DFT results

Crystal; Space group; Case; Functional; Remark; Result; experiment
AcGaF6; #166; at p = 4 GPa; HSE06+BSE; -; "binding energy of the lowest zero-momentum exciton 1.231 eV; BSE refractive index at 589 nm 1.640"; -
LiTlTiF6; #149; -; HSE06+BSE; -; "binding energy of the lowest zero-momentum exciton 1.944 eV; lowest optically allowed excitonic transition energy 3.234 eV; BSE refractive index at 589 nm 1.811"; -
rock-salt CaO; Fm-3m; -; HSE06+BSE; -; "binding energy of the lowest zero-momentum exciton 0.482 eV; lowest optically allowed excitonic transition energy 5.150 eV; BSE refractive index at 589 nm 2.024"; refractive index = 1.837 (single crystal, at 589 nm, 298 K)
YLi5F8; #119; -; HSE06+BSE; -; "binding energy of the lowest zero-momentum exciton 2.149 eV; lowest optically allowed excitonic transition energy 8.197 eV; BSE refractive index at 589 nm 1.512"; -
ScZnAlO4; #160; -3.6% strain along [0001], no Poisson relaxation; HSE06+BSE; -; "binding energy of the lowest zero-momentum exciton 0.490 eV; lowest optically allowed excitonic transition energy 4.847 eV; BSE refractive index at 589 nm 1.993"; -
ClF5; #36; -; G0W0+BSE; -; "binding energy of the lowest zero-momentum exciton 3.624 eV; lowest optically allowed excitonic transition energy 4.237 eV; BSE refractive index at 589 nm 1.531"; -
LiFeTi2O6; #146; -; HSE06+BSE; not the ground state; "binding energy of the lowest zero-momentum exciton 0.632 eV; lowest optically allowed excitonic transition energy 3.821 eV; BSE refractive index at 589 nm 2.351"; -
Mg2H2O3; #164; -1% uniaxial deformation along [11-20]; HSE06+BSE; -; "binding energy of the lowest zero-momentum exciton 0.617 eV; lowest optically allowed excitonic transition energy 5.230 eV; BSE refractive index at 589 nm 1.708"; -
zircon-type BNbO4; -; -; HSE06+BSE; -; "binding energy of the lowest zero-momentum exciton 0.406 eV; lowest optically allowed excitonic transition energy 3.860 eV; BSE refractive index at 589 nm 2.451"; -
AlB3N4; Cm; -0.8% uniaxial strain along [100]; HSE06+BSE; -; "binding energy of the lowest zero-momentum exciton 0.377 eV; lowest optically allowed excitonic transition energy 4.029 eV; BSE refractive index at 589 nm 2.286"; -
LiGaSi2O6; #21; using the LiAlSi2O6 cell parameters; HSE06+BSE; -; "binding energy of the lowest zero-momentum exciton 1.306 eV; lowest optically allowed excitonic transition energy 5.673 eV; BSE refractive index at 589 nm 1.653"; -
SrGeNb2O8; #12; -; HSE06+BSE; -; "binding energy of the lowest zero-momentum exciton 1.445 eV; lowest optically allowed excitonic transition energy 4.416 eV; BSE refractive index at 589 nm 1.888"; -